Simulation summary

Calculations on CaLa9Y2 in P4/mmm with WC yield a N(E) within ~0.4 eV of E_F of 1.551 states/eV per atom.
Calculations on KFeSSe in P2 with r2SCAN+rVV10 yield a largest local spin magnetic moment μ_spin of 3.354 Bohr magnetons.